Calculated properties

[HSE12] monoclinic Ga2 Ge2 O7 (010) [C2/m, No. 12], film thickness 12.8 Å: ionization energy = 9.4 eV
[r2SCAN] Ba2Pd3AgIn4 [C222], neutral Ba vacancy, 30-atom cell: average displacement of first-nearest-neighbor atoms away from the defect site = -0.054 Å, largest atomic shift in the host crystal = 0.385 Å
[r2SCAN] hexagonal In2 Mg1 (10-10) [P-62m, No. 189], film thickness 19.4 Å: E_surf = 0.5 J/m^2
[HSE06+D3(BJ)] trigonal I2 Sr2 Te1 [P-3m1, No. 164], chlorine-for-tellurium substitution, 1 out of 7 (remark: doubtful: it includes the strain energy of another functional's geometry): substitution energy = 0.7 eV
[r²SCAN+D3(BJ)] InAt3 [C2/m], sheet, 2 layers (remark: doubtful): m_h* (harmonic average over directions) = 0.525 m0
[r2SCAN] trigonal Co1 Ni1 Pd1 Si6 [P3m1, No. 156], neutral palladium-on-nickel antisite defect, periodic cell with 36 atoms: density of states within about 0.4 eV of the Fermi energy = 0.168 states/eV per atom
[PBEsol] Hg4N2ICl [P63/mmc] (remark: doubtful): m_h* (harmonic average over directions) = 0.794 m0
[PBEsol] orthorhombic ordered CsK0.75Rb0.25HgTe [P222, No. 16]: formation enthalpy = -0.7 eV atom⁻¹
[HSE06] Zn2CrAl3O8 [R-3m], neutral Al-on-Zn antisite, 28-atom cell, from the pure elements (remark: doubtful: it includes the strain energy of another functional's geometry): defect formation enthalpy ΔH_f = -0.5 eV
[r2SCAN] orthorhombic Ca1 Ga2 Pt1 (010) [Cmcm, No. 63], film thickness 5.0 Å: E_surf = 1.0 J/m^2
[r²SCAN+rVV10] orthorhombic Ni1 P1 Ti1 [Pnma, No. 62]: density of states within about 0.4 eV of the Fermi energy = 0.635 states/eV per atom
[HSE06] monoclinic Au4 Bi2 Ge1 (110) [P21/m, No. 11], film thickness 9.0 Å: calculated band gap = 0.0 eV
[PBEsol] orthorhombic Al4 Fe1 Y1 (001) [Pmma, No. 51], film thickness 13.3 Å: density of states within about 0.2 eV of the Fermi energy = 0.596 states/eV per atom
[WC] Ta2Mn3Ge [R-3m], neutral Ge vacancy, 24-atom cell, from the pure elements (remark: doubtful: it includes the strain energy of another functional's geometry): defect formation enthalpy ΔH_f = 4.2 eV
[r2SCAN] monoclinic Ag1 Al1 O8 Se2 [C2/m, No. 12], tantalum-for-selenium substitution, 1 out of 8: unit cell dimension a = 8.167 Å, unit-cell parameter b = 5.391 Å, lattice parameter c = 7.118 Å, average of the 4 shortest interatomic distances from the doping site = 1.842 Å, per-atom volume change ΔV/V_0 = 0.671 %
[SCAN+rVV10] Zr3TaSi2 [Fmm2], neutral Si vacancy, 36-atom cell, from the pure elements (remark: doubtful: it includes the strain energy of another functional's geometry): defect formation enthalpy ΔH_f = 4.0 eV